DFT results

Calculations on NaTl2SbBr6 (space group P21/c, monoclinic) with r2SCAN+rVV10 yield an electric field gradient Vzz at Na of 0.23 ×10²¹ V/m², an EFG asymmetry parameter η at the Na site of 0.49, a size of the Na NMR quadrupolar coupling CQ of 0.574 MHz, a highest zero-field quadrupole resonance frequency of the Na nuclei of 0.298 MHz, an electric field gradient Vzz at Tl of -3.93 ×10²¹ V/m² and an EFG asymmetry parameter η at the Tl site of 0.20. Calculations on Hf13S24 (space group P-1, triclinic) with r2SCAN yield a Hf 5d PDOS at EF (states/eV/Hf atom) of 0.62 and a S 3p PDOS at EF (states/eV/S atom) of 0.082. Calculations on Hf5S8 (space group C2/m) with r2SCAN yield an elastic stiffness constant C11 of 114 GPa, an elastic stiffness constant C12 of 48.5 GPa, an elastic stiffness constant C13 of 47.8 GPa, an elastic stiffness constant C22 of 149 GPa, an elastic stiffness constant C23 of 41.8 GPa and an elastic stiffness constant C33 of 152 GPa. With r2SCAN, we obtain for TiNi4Ir (space group C2/m) an average iridium spin moment with its induced spin polarisation included of 0.19 μ_B. With r2SCAN+U, we obtain for NiSeO4 (space group C2/c, monoclinic) a pressure derivative of the band gap of 60.8 meV/GPa, a computed volume deformation potential of the band gap aV of -1.42 eV, a computed logarithmic volume derivative of the minimum direct bandgap of -2.10 eV, a d ln μ/d ln V of the magnetic moment μ of 0.09 and a bulk modulus B of 23.3 GPa. Calculations on KCd(OCN)3 (space group Pnma, orthorhombic) with r2SCAN yield a shortest C–O bond length of 1.18 Å, a shortest C–N bond length of 1.19 Å, a shortest Cd–N bond length of 2.25 Å and a shortest K–O bond length of 2.73 Å. With r2SCAN, we obtain for Ti2Zn3 (space group I4/mmm, tetragonal) a volume-normalised absorption cross-section of a small spherical particle in water over 400–700 nm of 15 μm²/μm³ and a volume-normalised absorption cross-section of a small spherical particle in water over 700–1350 nm of 6.2 μm²/μm³. With r2SCAN+U+rVV10, we obtain for CsRbFe2I8 (space group C2/m, monoclinic) a mean atoms-in-molecules (AIM) basin volume for Cs of 41.7 Å^3, a mean atoms-in-molecules (AIM) basin volume for Rb of 33.2 Å^3, a mean atoms-in-molecules (AIM) basin volume for Fe of 14.0 Å^3 and a mean atoms-in-molecules (AIM) basin volume for I of 54.2 Å^3. Calculations on Y3RhPd2In3 (space group P-62m) with r2SCAN yield a shortest Rh–In bond length of 2.75 Å, a shortest Pd–In bond length of 2.88 Å and a shortest Y–Pd bond length of 3.02 Å. Calculations on MgSi (space group Cmcm, orthorhombic) with r2SCAN (remark: elastically unstable) yield an elastic stiffness constant C11 of 86.6 GPa, an elastic stiffness constant C12 of 56.6 GPa, an elastic stiffness constant C13 of 28.0 GPa, an elastic stiffness constant C22 of 111 GPa, an elastic stiffness constant C23 of 33.5 GPa and an elastic stiffness constant C33 of 167 GPa. Calculations on LaYO3 (space group Ibca, orthorhombic) with r2SCAN yield an electron density-of-states effective mass of 0.62 m0, a CB effective density of states at 300 K of 1.2e+19 cm⁻³, an energy separation to the next conduction band of 0.25 eV, a hole effective mass mh* of 5.7 m0, a density of states effective mass of holes of 7.3 m0 and an effective valence band density of states (300 K) of 4.9e+20 cm⁻³. Calculations on Rb4FeSbCl12 (space group P4/mmm, tetragonal) with r2SCAN+U+rVV10 yield a Sb 5p orbital occupancy per atom of 2.2, a Cl 3p orbital occupancy per atom of 5.5 and a VBM-referenced center of mass of the occupied Cl 3p partial DOS of -2.09 eV. Calculations on KPbScBr6 (space group P-31c, trigonal) with r2SCAN+rVV10 shifted to the HSE06 gap yield a threshold energy for direct absorption of 1 per micrometer of 4.30 eV, a computed excess of the optical onset over the energy gap of 0.00 eV, a threshold energy for direct absorption of 10 per micrometer of 4.30 eV, an α_dir(589 nm) of 0.00 per μm and an ideal solar conversion efficiency of a 0.5 micron thick PV cell without phonon-assisted absorption of 0.0 %. With r2SCAN+rVV10, we obtain for C2H6N4O4PRb (space group Fdd2) an electric field gradient Vzz at P of -5.57 ×10²¹ V/m² and an EFG asymmetry parameter η at the P site of 0.45. Calculations on La5Ni5Zn2 (space group C2/m, monoclinic) with r2SCAN yield a R(450 nm) of 57 %, a R(550 nm) of 55 %, a R(633 nm) of 55 % and a R(650 nm) of 55 %. With r2SCAN, we obtain for La3Au2O (space group C2/c) a DOS at the Fermi level of 0.71 per eV per atom.